Calculated properties

| crystal | symmetry | system | functional | remark | result |
|---|---|---|---|---|---|
| orthorhombic VPdAu | Pmmm, #47 | -1% uniaxial strain along [001] | r²SCAN | - | longest Pd bond length in the first coordination shell 2.810 Å; mean ε_trans 0.328 % |
| monoclinic Pt2Pd5 | C2/m, #12 | +1% biaxial strain in the (001) plane | r²SCAN | - | longest Pd bond length in the first coordination shell 2.811 Å; out-of-plane strain normal to (001) -1.363 % |
| monoclinic Pt5PdS12 | C2/m, #12 | +1.6% uniaxial strain along [100] | r²SCAN+D3(BJ) | - | longest Pd bond length in the first coordination shell 2.402 Å; mean ε_trans -0.588 % |
| MnFe4Pt3Pd4 | Pmmm | - | GGA-PBEsol | not the ground state | longest Pd bond length in the first coordination shell 2.767 Å |
| MnPd5 | Amm2 | - | GGA-PBEsol | - | longest Pd bond length in the first coordination shell 2.744 Å |
| monoclinic Y3Cu2Pd2Ga4 | Cm, #8 | +1.5% biaxial strain in the (001) plane | r²SCAN | - | longest Pd bond length in the first coordination shell 3.112 Å; out-of-plane strain normal to (001) -1.815 % |
| orthorhombic BaPdAgBiSb | Pma2, #28 | at 4.5 GPa | r²SCAN | - | longest Pd bond length in the first coordination shell 2.788 Å; dilatation ΔV/V -5.977 % |
| Pd8SbP2 | C2/m | -1.5% biaxial strain in the (100) plane | r²SCAN | - | longest Pd bond length in the first coordination shell 2.485 Å; out-of-plane strain normal to (100) 1.633 % |
| orthorhombic ordered Sr0.5Ca0.5PdO3 | Amm2, #38 | - | r²SCAN | - | longest Pd bond length in the first coordination shell 2.052 Å |
| MnP-type PdSi | Pnma | at 3 GPa | r²SCAN | - | longest Pd bond length in the first coordination shell 2.890 Å; dilatation ΔV/V -1.743 % |
| Co3PdNi4 | C2/m | -1% biaxial strain in the (100) plane | GGA-PBEsol | - | longest Pd bond length in the first coordination shell 2.555 Å; out-of-plane strain normal to (100) 1.109 % |
| Zr2PdSi2 | Immm | at 1.5 GPa | r²SCAN | - | longest Pd bond length in the first coordination shell 2.429 Å; dilatation ΔV/V -0.916 % |
| monoclinic Fe5Co3NiPd | Cm, #8 | +1.5% uniaxial strain along [010] | GGA-PBEsol | - | longest Pd bond length in the first coordination shell 2.870 Å; mean ε_trans -0.481 % |
| orthorhombic Pd5Zn3 | Cmmm, #65 | +3% biaxial strain in the (010) plane | r²SCAN | - | longest Pd bond length in the first coordination shell 3.086 Å; out-of-plane strain normal to (010) -3.606 % |